Computed values

According to PET-OMat-S (machine-learned potential), ZnHgSTe (space group P3m1) has a shear modulus (VRH average) of 17.08 GPa, a Young's modulus (Voigt–Reuss–Hill average) of 45.47 GPa, a second-order elastic constant C11 of 68.66 GPa, a second-order elastic constant C12 of 34.88 GPa, a second-order elastic constant C13 of 27.21 GPa and a second-order elastic constant C33 of 88.94 GPa.

At the MACE-MPA-0 (machine-learned potential) level, In4Al2As3Sb3 (space group C2) shows a shear modulus (VRH average) of 21.28 GPa, a Young's modulus (Voigt–Reuss–Hill average) of 55.68 GPa, an isotropic Poisson ratio (VRH) of 0.308, a Vickers hardness (empirical model) of 3.214 GPa, a speed of sound (longitudinal, polycrystalline) of 3.910 km s⁻¹ and a polycrystalline shear wave velocity of 2.059 km s⁻¹.